Task: estimate the HSE06-D3(BJ)//r²SCAN+rVV10 result for MoOCl4 adsorbed on a full inhibitor layer of butylphosphonic acid (bound by BuPO3H2 + OH* → PC4H10O3* + H2O; 5.4 per nm²) on amorphous Al$_{2}$O$_{3}$ surface with an OH density of 7.2 nm⁻² (1.11 nm² cell) (remark: not checked against measurements; one patch of a glass that a learned potential made; the reference layer relaxed to a lower form; the slab has a lower form).
Answer: molecular adsorption energy (negative if bound) -0.58 eV

Task: estimate the hybrid DFT (HSE06) result for a substitutional nitrogen impurity (N_O) in low-density (4.75 g cm⁻³) amorphous InGaZnO$_{4}$ (at an O site originally bonded to Ga at 1.86 Å, Ga at 1.89 Å, In at 2.23 Å) (remark: a learned potential made the glass; not checked against measurements, and a related check on crystals missed; one site in one model).
Answer: reaction energy for filling the oxygen vacancy with ½N$_{2}$ (charge state 0 → -1, Fermi level at the CBM, negative if favorable) -0.39 eV and reaction energy for filling the oxygen vacancy with ½N$_{2}$ (charge state +2 → -1, Fermi level at the CBM, negative if favorable) -0.88 eV

Q: What does ωB97M-V/C-PCM//B3LYP-D4 with no outer waters give for the aqueous equilibrium [AgI(H2O)] + I⁻ ⇌ [AgI2]⁻ + H2O (remark: the same calculation in ωB97M-V/SMD missed its lab check)?
A: The base-10 logarithm of the binding constant K at 25 °C is 8.8.

Q: What does r²SCAN+rVV10 give for an N atom (in a molecule with no bond to the surface; bonded to 2 N; accepting an H bond from O) of intact adsorbed benzotriazole on OH-terminated amorphous SiO$_{2}$ (4.1 OH nm⁻²) (coverage 0.69 per nm²) (remark: one small patch, and a learned potential made the glass; the surface is metastable, as it has a lower form)?
A: The shortest N–N bond length is 1.30 Å, the upper end of the N–N bond-length range is 1.34 Å, the H-to-acceptor distance in the hydrogen bond received from oxygen is 1.80 Å and the Δz above the uppermost heavy atom of the adsorbate-free surface is -0.2 Å.

Q: What does r²SCAN+rVV10 give for the reaction Si2H6(g) → Si2H5* + H* (dissociative adsorption; Si2H5 goes to the P atom and H to the Si atom) at the two atoms of one dimer (bare Si and bare P) on bare Si(001)-2×1 surface (2.36 nm² cell)?
A: The change in activation energy on including ZPE, with the adsorbed state as the initial state is 0.00 eV, the ZPE correction to the apparent activation barrier, measured from the separated reactants is 0.02 eV, the ZPE shift of the initial-state adsorption energy (before reaction) is 0.02 eV and the zero-point vibrational contribution to the energy of reaction, with the separated reactants as the zero of energy and the product as the final state is 0.06 eV.

Task: estimate the DFT (r2SCAN) result for Al replacing Zr complexed with a F interstitial in monoclinic ZrO$_{2}$ (charge -2, on the O site with 3 Zr at 2.05 to 2.16 Å).
Answer: Bader charge of one O atom 3.7 Å from the defect center -1.46 e, Bader charge of one O atom 3.8 Å from the defect center -1.39 e and Bader charge of one Zr atom 3.9 Å from the defect center 2.65 e

Q: What does rev-vdW-DF2 give for the reaction CHOH* → COH* + H* on Al/Ir-terminated IrAl(110) (remark: this method missed its lab check)?
A: The activation energy from the adsorbed reactant is 0.98 eV.

Q: What does r²SCAN+rVV10 give for a 3-atom Nb cluster on Ru(0001) (lowest flat-lying form)?
A: The min. d(Nb–Nb), intracluster is 3.18 Å, the d$_{min}$(Ru_surf) is 2.31 Å, the net atomic charge summed over the cluster, Bader method is 2.25 e, the total Hirshfeld spin moment of the cluster is 0.0 μB and the E$_{adh}$ (vs. isolated cluster at its as-adsorbed geometry, positive if bound) is 16.75 eV.

Q: What does r²SCAN on r²SCAN+rVV10 geometries give for a Mo atom (bonded to 6 F, and to 2 O of the surface) of intact adsorbed MoF6 on (-111)-oriented monoclinic HfO$_{2}$ after surface hydroxylation (2.3 × 10¹⁴ terminal and 2.3 × 10¹⁴ bridging OH groups/cm²) (coverage 0.76 per nm²) (remark: partly dissociated, with a bond stretched by over 18%; less sure, as electrons probably drifted into a level that the hole pulls down)?
A: The Bader charge of Mo with the core hole (hole charge included) is 2.71 e and the ΔN$_{Bader}$ of the adsorbate (core-hole state minus ground state, overestimates charge transfer) is 0.77.

Q: What does RPBE give for intact Ga–O bond near the amorphous HfO$_{2}$/amorphous InGa$_{3}$Zn$_{2}$O$_{8}$ interface (1.6 Å into the amorphous InGa3Zn2O8 from interface 2, total charge 0, reaction: among the atoms of Ga-O + H2, a step that breaks Ga-O, In-O, In-O, Hf-O, Hf-H and H-H and forms In-H, O-Hf and O-H) (remark: one path at one site in one model; the reactants have a lower arrangement; the products have a lower arrangement; not checked against measurements)?
A: The reaction energy is 1.18 eV.

Q: What does transition-state theory on HSE06-D3(BJ)//r²SCAN+rVV10 give for the reaction NH3(g) → NH2* + H* (dissociative adsorption) at two top atoms that surface each other across a trough (bare Si and bare Si) on Si(110) surface with all other surface sites capped by H (1.25 nm² cell) (remark: r2SCAN+rVV10 missed its lab check on barriers)?
A: The lg(k/s⁻¹), adsorbed state → TS, at 400 °C is 11.8, the lg(k/s⁻¹), adsorbed state → TS, at 600 °C is 12.1, the lg(k/s⁻¹), adsorbed state → TS, at 800 °C is 12.3 and the lg(k/s⁻¹), adsorbed state → TS, at 1000 °C is 12.4.

Task: estimate the r²SCAN with a full core hole result for an O atom (of a hydroxyl; neighbours Zn at 2.03 Å (which has 4 O), Zn at 2.04 Å (4 O), Zn at 2.09 Å (4 O); H at 1.003 Å; 1.0 Å from the defect) at interstitial H (charge +1; as a hydroxyl; nearest metals Zn at 2.3 Å, Zn at 2.4 Å, Zn at 2.4 Å, Zn at 2.6 Å and Zn at 2.6 Å) in amorphous ternary oxide containing indium and zinc in a mole ratio of 1 to 3 (1 eV broadening, energy scale calibrated to ZnO's measured peak) (remark: such values missed their lab check; a learned potential made the glass).
Answer: photon energy at which the O K-edge absorption cross section first reaches 0.25 Mb 533.67 eV, absorption-weighted mean photon energy ⟨E⟩ at the O K edge from 528 to 548 eV 539.49 eV and energy of the sole O K-edge XANES peak 539.1 eV

Task: estimate the PBEsol + defect scattering theory result for off-center H on Ni's site in NiSi2 (Fm-3m) (remark: not checked against measurements; the real crystal may never be dilute in its defects).
Answer: residual resistivity per atomic percent in the dilute limit 17.7 μΩ cm per at.%

Q: What does TASK on r²SCAN geometries give for InGaZnO$_{4}$ (space group R3m) doped with 3.1×10²¹ cm⁻³ Ce on 25% of the Ga sites (crystal with Ga and Zn in separate layers, periodic array of neutral dopants, at the undoped r2SCAN lattice, no spin-orbit coupling) (remark: not checked against measurements; the band is ill-defined, so it's taken as rigid; dopant states pin the Fermi level, so the carrier count is an estimate)?
A: The Fermi level relative to the conduction band minimum is 0.637 eV.

Q: What does rev-vdW-DF2 give for Rh(C2H5) adsorbed on Al/Rh-terminated RhAl(110)?
A: The q$_{ads}$ (Bader) is -0.79 e, the adsorption-induced work function change at a coverage of one adsorbate per 1.01 nm² is -0.67 eV and the highest unscaled harmonic adsorbate frequency ω$_{max}$ is 3083 1/cm.

Q: What does HSE06 on r²SCAN geometries give for an O atom (neighbours In at 2.07 Å (which has 5 O), In at 2.07 Å (4 O), In at 2.09 Å (6 O); 3.92 Å from the defect) at an O vacancy holding one H (charge 0; as H on metal; the missing O was bonded to 1 In, 1 Ga and 1 Zn; nearest metals Ga at 1.8 Å, Zn at 1.9 Å, In at 2.7 Å, Zn at 3.0 Å and Zn at 3.3 Å) in amorphous mixed oxide of indium, gallium and zinc in the atomic proportions 2:1:2 (remark: a learned potential made the glass; it may ionize in a larger cell; this form is never the stable one in HSE06)?
A: The s-orbital spin population in the atom's PAW sphere is 0.007 electrons and the p component of the local spin magnetization in the PAW sphere is 0.049 electrons.

Task: estimate the LAK + Boltzmann transport with a constant relaxation time result for hexagonal Pd$_{2}$As (P-62m) (r2SCAN structure) (remark: the same calculation in r2SCAN missed its lab check on Hall coefficients for a constant mean free path).
Answer: ordinary R$_{H}$ (B ∥ a, B → 0, 295 K) 0.321 ×10⁻¹⁰ m³/C, low-field ordinary R$_{H}$ (295 K, H ∥ c) 0.193 ×10⁻¹⁰ m³/C and direction-averaged ordinary low-field Hall coefficient R$_{H}$ at 295 K (negative for electrons) 0.278 ×10⁻¹⁰ m³/C

Q: What does B2GP-PLYP-D3(BJ)//ωB97X-D3(BJ) give for gaseous GeMe3(NSi2H6) (name: (disilylamino)trimethylgermane) (remark: not checked against measurements)?
A: The ionisation energy (vertical) is 8.99 eV and the adiabatic ionization energy is 8.46 eV.

Task: estimate the rev-vdW-DF2 result for Al(CH$_{3}$)$_{2}$I(a) → Al(CH$_{3}$)$_{2}$(a) + I(a) on the Mo(110) facet (remark: this method missed its lab check; the path may rise further; only an estimate, as no saddle converged; a reactant or product has no intact minimum).
Answer: energy of the activated complex relative to the reactant in the gas phase -0.84 eV

Q: What does DFT (r2SCAN) give for Tl segregated at the Σ9 (221)[1-10] symmetric tilt grain boundary in fcc Au (substituting for Au 4.0 Å from the boundary plane, one solute atom per 0.77 nm²) (remark: this method missed its lab check)?
A: The segregation energy relative to a substitutional site in bulk Au (negative = favorable segregation) is -0.16 eV.

Q: What does r²SCAN-D4//ωB97X-D3(BJ) give for the reactant complex of the gas-phase ligand exchange WO2Cl2 + AlI3 → WO2ClI + AlClI2 (singlet) (remark: not checked against measurements)?
A: The H − H(separated reactants) at 298 K is -99.4 kJ/mol.

Task: estimate the DFT (r2SCAN) result for orthorhombic Nb$_{4}$V$_{2}$Si$_{5}$ (Ibam) (r2SCAN structure, axes c < a < b).
Answer: Sharvin conductance per unit area through the (111) plane 0.420 ×10¹⁵ S/m²

Q: What does rev-vdW-DF2//r²SCAN+rVV10 give for the reaction OH(surface) + 1/2 F2(g) → F(surface) + 1/2 O2(g) + 1/2 H2(g) on hydroxylated rutile SnO2(110), with 4.7 terminal OH and 4.7 bridging OH per nm², after replacing 7.0 OH per nm² by F (1.29 nm² cell) (remark: not checked against measurements; sensitive to the slab's thickness)?
A: The mean differential reaction energy over the range from zero to this coverage is -0.33 eV.

Q: What does DFT (PBEsol) give for vacancies created by randomly removing Os atoms in cubic OsSi (Pm-3m) (6.1 per 100 lattice sites, or 12% of the Os sites)?
A: The typical Os–Os NN distance is 2.91 Å, the typical shortest Os–Si distance for each Os atom is 2.48 Å and the typical Si–Si NN distance is 2.80 Å.